Simulation summary

Q: What does r²SCAN give for Fe₅SiB₂ (I4/mcm, tetragonal)?
A: The cell volume per atom is 9.9 Å3/atom.

Task: estimate the r²SCAN result for Rb2BaSn6 (P-31m).
Answer: cell volume per atom 37.5 Å3/atom